DFT results

SiO2 on Si(001) (model 3), O vacancy (charge 0; 5.6 Å into the amorphous SiO2 from the interface; nearest its centre are Si at 1.3 Å, Si at 1.3 Å and O at 2.3 Å) in a stack / PBEsol on HSE06 geometries (remark: atoms' shifts narrowly missed their lab check; one small model of the interface) / defect-induced chemical shift of the silicon 2p binding energy (initial state, one atom, lower-valued of 2 environments at 3.8 Å from the defect centre): 0.00 eV / defect-induced initial-state Si 2p binding-energy shift for one atom 3.8 Å from the defect center (higher-valued of 2 site types at that distance): 0.09 eV / initial-state O 1s binding energy shift due to the defect, for a single atom 3.8 Å from the defect centre: 0.00 eV / initial-state Si 2p binding energy shift due to the defect, for a single atom 3.9 Å from the defect centre: 0.08 eV / initial-state O 1s binding energy shift due to the defect, for a single atom 3.9 Å from the defect centre: 0.02 eV / initial-state O 1s binding energy shift due to the defect, for a single atom 4.0 Å from the defect centre: -0.01 eV